formula & case & functional & remark & result \\
\hline
amorphous SiO2 with 4.1 OH per nm² & reaction O-H* + O-Si(SiCl3)Cl2* → (O)2Si(SiCl3)Cl* + HCl (later ligand exchange; following O-H* + Si2Cl6 → O-Si(SiCl3)Cl2* + HCl; the grafted Si is bonded to one O of the surface; SiCl3 = trichlorosilyl), 1.45 nm² cell & ωB97M-V//r²SCAN+rVV10 & not checked against measurements; one patch of a glass that a learned potential made & reaction energy to separated products at the most favorable site found 0.87 eV \\
aminated m-HfO2(001) with 3.8 bridging NH2 and 3.8 bridging OH per nm² & etch step *Hf + *OH + HCl(g) → *Hf-Cl + H2O(g) (HCl turning OH into H2O), cell area 1.06 nm² & RPBE//r²SCAN+rVV10 & not checked against measurements; other bonds change too; the surface is metastable, as it has a lower form & ΔE_rxn (separated reactants → separated products) 0.46 eV; reaction energy from the separated reactants to the adsorbed products, before desorption -0.59 eV; desorption energy of the volatile product 1.05 eV \\
hydrogenated amorphous silicon carbonitride (SiCN:H) with 39% H (modelled as Si36N22C28H54) & reaction Si-C + HBr → Si-Br + H-C of one molecule with one Si-C bond, at one 1.89 Å bond picked as typical, with the attacked Si bonded to 3 N and 1 C, and the leaving C to 2 H and 2 Si at angles of 107°, 110° and 115° to the bond & rev-vdW-DF2 on r²SCAN+rVV10 geometries & the same calculation in r2SCAN+rVV10 missed its lab check on reaction energies; the glass is a bond-switching model; the molecule splits at another bond first & ΔE_rxn (vs. free molecule + empty glass, negative = favourable) 0.70 eV \\
Si0.5Ge0.5(100) (2×1) reconstruction with one H on each atom of the dimers & etch step F2(g) → F (on a further Si) + F (on the site's own Si and its neighbour Ge), with the surface's Si-Ge (the named bond) parted (the first reaction of F2 near the Si-Ge dimer bond of (*Ge)(*GeH)(*Si)SiH), Si site, starting bonds (Å): H 1.49, Si 2.36, Ge 2.40, Ge 2.45, cell 1.22 nm² & RPBE//r²SCAN+rVV10 & not checked against measurements; one random arrangement of the alloy & energy of reaction, separated reactants to product -5.21 eV \\
reaction Mo((CH3)3CN)* → MoN* + CH3C(CH3)CH3* on Mo/N-terminated β-Mo2N(001) & - & optB88-vdW//rev-vdW-DF2 & this method puts whole depositions too far uphill; the program warned about an electronic state & reaction energy E_rxn, non-interacting separate adsorbates 0.00 eV \\
hydroxylated alpha-Al2O3 (0001) surface with 15.3 bridging OH groups per square nanometre & reaction O-H* + O-TiCl3* → (O)2TiCl2* + HCl (later ligand exchange; following O-H* + TiCl4 → O-TiCl3* + HCl; the grafted Ti is bonded to one O and two OH of the surface), surface supercell of 1.37 nm² & ωB97M-V//r²SCAN+rVV10 & not checked against measurements & net reaction energy to the desorbed, separated products 1.29 eV; reaction energy with products still adsorbed 0.83 eV; desorption energy of the gas-phase product 0.46 eV \\
a-Si3N4 with 4.3 NH2/nm² and 4.3 NH/nm² & reaction N-H* + Mo(MeCp)(CO)2(NO) → N-Mo(CO)2(NO)* + MeCpH (Mo(MeCp)(CO)2(NO) = dicarbonyl(methylcyclopentadienyl)(nitrosyl)molybdenum) at a full inhibitor layer of acetylacetone (enol) (bound by Hacac + NH2* → C5H7O2* + NH3; 3.4 per nm²), less one molecule per cell,, supercell area of 1.16 nm² & rev-vdW-DF2//r²SCAN+rVV10 & not checked against measurements; its edge-sharing tetrahedra may be unusually reactive; one patch of a glass that a learned potential made; the separated products may be too high; the slab has a lower form & ΔE_rxn (separated reactants → separated products) 2.06 eV \\
Mo (110), bare & reaction MoCp2H2 → MoH(C5H5)2* + H* (MoCp2H2 = bis(cyclopentadienyl)dihydridomolybdenum) at a full inhibitor layer of (dimethylamino)trimethylsilane (bound by SiMe3(NMe2) → SiC5H14N* + ½ H2; 2.0 per nm²), less one molecule per cell,, supercell area of 1.54 nm² & r²SCAN+rVV10 & not checked against measurements & reaction energy before product desorption, relative to the separated reactants -3.62 eV \\